At the GGA-PBE level, ordered Nb0.5Ta0.5Al2 in Imma shows a D(E) averaged from about 0.4 eV below to about 0.4 eV above EF of 0.408 states/eV per atom.
At the DFT-LDA level, Sr3MgFe2O6 in P4/mmm shows a D(E) averaged from about 0.4 eV below to about 0.4 eV above EF of 0.383 states/eV per atom, a spin polarization near EF of -62.72 % and a maximum spin magnetic moment on a single atom of 2.246 μB.
At the GFN1-xTB (tight binding) level, SbB7P8 in P-6m2 shows a D(E) averaged from about 0.4 eV below to about 0.4 eV above EF of 0.231 states/eV per atom.
According to GGA-PBEsol, Ta2Nb3MoC6 in P3m1 (biaxially strained by -2% in the (11-20) plane) has a D(E) averaged from about 0.4 eV below to about 0.4 eV above EF of 0.363 states/eV per atom, a strain energy Es of 19.88 meV per atom and a mean in-plane stress (negative in compression) of -15.02 GPa.
According to DFT-LDA, Hf2TiMoSi2 in P21/m (biaxially strained by +2.4% in the (010) plane) has a D(E) averaged from about 0.4 eV below to about 0.4 eV above EF of 0.639 states/eV per atom and a maximum spin magnetic moment on a single atom of 0.000 μB.
At the r²SCAN level, NbMo2N3 in P-6m2 (biaxially strained by +0.5% in the (10-10) plane) shows a D(E) averaged from about 0.4 eV below to about 0.4 eV above EF of 0.425 states/eV per atom, a strain energy Es of 0.980 meV per atom and a mean in-plane stress (negative in compression) of 3.327 GPa.
According to GGA-PBE, Ta2WPtSe8 in P3m1 has a D(E) averaged from about 0.4 eV below to about 0.4 eV above EF of 0.517 states/eV per atom.
According to AM05, Sc5RuN6 in P-3m1 has a D(E) averaged from about 0.4 eV below to about 0.4 eV above EF of 0.282 states/eV per atom.
According to PBE+D3(BJ), TaMo3S6Se2 in Imm2 (uniaxial ε_[100] = +2%, ε⊥ = 0) (remark: doubtful) has a D(E) averaged from about 0.4 eV below to about 0.4 eV above EF of 0.236 states/eV per atom.
According to DFT-LDA, TiCo6Ge6 in P6/mmm (biaxially strained by -1% in the (11-20) plane) has a D(E) averaged from about 0.4 eV below to about 0.4 eV above EF of 0.788 states/eV per atom.
At the GGA-PBE level, ScTa3Fe8 in P3m1 (non-spin-polarized) (remark: doubtful) shows a D(E) averaged from about 0.4 eV below to about 0.4 eV above EF of 1.469 states/eV per atom and an energy relative to the ferromagnetically initialized state of 53.40 meV per Fe atom.
At the LAK level, Sn in P4/nmm (uniaxially strained by +1% along [001]) (remark: doubtful: it relaxed to a cell whose proportions differ from the given one's by over 8%) shows a D(E) averaged from about 0.4 eV below to about 0.4 eV above EF of 0.585 states/eV per atom, a maximum zone-centre phonon frequency ω_max of the modelled cell of 94.47 1/cm and a uniaxial stress σ (positive in tension) of 1.002 GPa.
According to PBE+D3(BJ), WMo2ReS8 in P3m1 (+1% biaxial strain in the (0001) plane) (remark: doubtful: the average over energy may be far from the value at the Fermi level itself, and can even change the other way) has a D(E) averaged from about 0.4 eV below to about 0.4 eV above EF of 0.261 states/eV per atom.
According to r²SCAN+D3(BJ), Ta2WMoS8 in Cm (ε_biax = +2.4% in the (001) plane, all other strains zero) has a D(E) averaged from about 0.4 eV below to about 0.4 eV above EF of 0.365 states/eV per atom, a strain energy Es of 9.343 meV per atom and a mean in-plane stress (negative in compression) of 3.136 GPa.
According to PBE+SOC, Ti2ZrN3 in P2/m has a D(E) averaged from about 0.4 eV below to about 0.4 eV above EF of 0.420 states/eV per atom.
At the PBEsol+SOC level, IrAgCuAl9 in P4mm (biaxially strained by +0.75% in the (001) plane) shows a D(E) averaged from about 0.4 eV below to about 0.4 eV above EF of 0.347 states/eV per atom.
According to GGA-PBEsol, Ga4B2N3P3 in P3m1 (external pressure of 6 GPa) has a D(E) averaged from about 0.4 eV below to about 0.4 eV above EF of 0.147 states/eV per atom.
According to RPBE, AuFeSe2 in Amm2 has a D(E) averaged from about 0.4 eV below to about 0.4 eV above EF of 0.546 states/eV per atom, a spin polarization near EF of -43.63 % and a maximum spin magnetic moment on a single atom of 2.925 μB.
According to GGA-PBE, ZrV2H4 in I41/a (ε_biax = +3.6% in the (110) plane, all other strains zero) has a D(E) averaged from about 0.4 eV below to about 0.4 eV above EF of 0.555 states/eV per atom, a strain energy Es of 22.00 meV per atom and a mean in-plane stress (negative in compression) of 11.39 GPa.
According to GGA-PBE, Na2LiNi3O6 in P-1 (ε_biax = -4.5% in the (010) plane, all other strains zero) has a D(E) averaged from about 0.4 eV below to about 0.4 eV above EF of 0.291 states/eV per atom, a spin polarization near EF of 93.44 % and a maximum spin magnetic moment on a single atom of 0.813 μB.
At the LDA (VWN) level, NbMoS4 in P-3m1 (biaxially strained by +1.6% in the (0001) plane) (remark: doubtful: the average over energy may be far from the value at the Fermi level itself, and can even change the other way) shows a D(E) averaged from about 0.4 eV below to about 0.4 eV above EF of 0.363 states/eV per atom.
At the r²SCAN+rVV10 level, VMo3STe7 in P3m1 shows a D(E) averaged from about 0.4 eV below to about 0.4 eV above EF of 0.262 states/eV per atom, a spin polarization near EF of -3.54 % and a maximum spin magnetic moment on a single atom of 1.106 μB.
At the RPBE level, La2Ru6InSi3 in Pmm2 (+3% uniaxial strain along [001], other dimensions held) shows a D(E) averaged from about 0.4 eV below to about 0.4 eV above EF of 0.828 states/eV per atom.
According to TPSS, Sr3FeWO7 in I4mm (remark: doubtful) has a D(E) averaged from about 0.4 eV below to about 0.4 eV above EF of 0.321 states/eV per atom and a spin polarization near EF of -47.61 %.
According to GGA-PBE, Zr3Mo2AlN6 in P3m1 (uniaxially strained by -1.5% along [0001]) has a D(E) averaged from about 0.4 eV below to about 0.4 eV above EF of 0.363 states/eV per atom.
According to DFT-LDA, AuSbAsBr in P3m1 (at 2 GPa) has a D(E) averaged from about 0.4 eV below to about 0.4 eV above EF of 0.475 states/eV per atom.
At the PBE+D3(BJ) level, Mo3ReS5Se3 in P3m1 shows a D(E) averaged from about 0.4 eV below to about 0.4 eV above EF of 0.247 states/eV per atom, a spin polarization near EF of 16.38 % and a maximum spin magnetic moment on a single atom of 0.363 μB.
At the GGA-PBE level, W2GeSiO8 in Imm2 shows a D(E) averaged from about 0.4 eV below to about 0.4 eV above EF of 0.367 states/eV per atom.
According to GGA-PBEsol, Ta2NbV3N6 in P-6 (remark: doubtful: the average over energy may be far from the value at the Fermi level itself, and can even change the other way) has a D(E) averaged from about 0.4 eV below to about 0.4 eV above EF of 0.237 states/eV per atom.
At the DFT-LDA level, ReW2O9 in P-3m1 (uniaxially strained by -2% along [11-20]) shows a D(E) averaged from about 0.4 eV below to about 0.4 eV above EF of 0.136 states/eV per atom, a strain energy Es of 3.928 meV per atom and a uniaxial stress σ (positive in tension) of -4.479 GPa.
According to PBE+D3(BJ), ReMo3S8 in P-6m2 has a D(E) averaged from about 0.4 eV below to about 0.4 eV above EF of 0.256 states/eV per atom, a spin polarization near EF of 7.88 % and a maximum spin magnetic moment on a single atom of 0.178 μB.
At the r²SCAN level, Ge6Si5C in P3m1 shows a D(E) averaged from about 0.4 eV below to about 0.4 eV above EF of 0.081 states/eV per atom.